Computed values

Within PBE, the (11-20) Pd2SeTe surface (space group #187) (slab thickness = 4.1 Å) is found to have a surface energy of 0.38 J/m2. the (100) ZrHf3N4 surface (space group #44) (slab thickness = 7.8 Å) was studied in r2SCAN (remark: doubtful: it includes the strain energy of another functional's geometry), where its surface energy equals 2.78 J/m2. Within PBE, the (0001) hexagonal lanthanum chloride surface (slab thickness = 6.6 Å) is found to have a surface energy of 0.34 J/m2. the (10-10) wurtzite magnesium telluride surface (space group #186) (slab thickness = 11.9 Å) was studied in PBE+D3 (remark: doubtful: it includes the strain energy of another functional's geometry), where its surface energy equals 0.42 J/m2. Within PBEsol+D3, the (010) SnSiO4 surface (space group #65) (slab thickness = 6.5 Å) (remark: doubtful: it includes the strain energy of another functional's geometry) is found to have a surface energy of 1.34 J/m2. the (100) In2Sc3N5 surface (space group #12) (slab thickness = 18.6 Å) was studied in PET-OMAD-S (machine-learned potential), where its surface energy equals 2.84 J/m2. the (100) SnGeO4 surface (space group #65) (slab thickness = 12.9 Å) was studied in PBE (remark: doubtful: it includes the strain energy of another functional's geometry), where its surface energy equals 0.96 J/m2. Within PBEsol, the (110) rock-salt zirconium nitride surface (slab thickness = 8.0 Å) is found to have a surface energy of 2.95 J/m2. Within WC, the (0001) 2H-silver surface (slab thickness = 4.7 Å) is found to have a surface energy of 0.96 J/m2. In experiments on Ag (Fm-3m), the mean surface energy is 1.14 J/m² (crystal-vapor). Within PET-OMAD-S (machine-learned potential), the (010) Zr2HfCN2 surface (space group #44) (slab thickness = 6.9 Å) is found to have a surface energy of 1.61 J/m2. the (11-20) PbSrF4 surface (space group #166) (slab thickness = 8.3 Å) was studied in SevenNet-0 (machine-learned potential), where its surface energy equals 0.39 J/m2. Within MACE-MPA-0 (machine-learned potential), the (010) Ge3SSeTe surface (space group #8) (slab thickness = 4.0 Å) is found to have a surface energy of 0.20 J/m2. The (100) surface of TiMo (space group Cmmm) (9.5 Å film) was studied in PET-MAD-S 1.6 (machine-learned potential), where its surface energy equals 2.70 J/m2. the (110) B1 scandium nitride surface (slab thickness = 15.8 Å) was studied in PBEsol, where its surface energy equals 2.90 J/m2. Within LDA, the (100) Al3In2As5 surface (space group #44) (slab thickness = 6.2 Å) (remark: doubtful: it includes the strain energy of another functional's geometry) is found to have a surface energy of 0.84 J/m2. the (11-20) BeNaAs surface (space group #194) (slab thickness = 5.7 Å) was studied in PBEsol, where its surface energy equals 0.95 J/m2.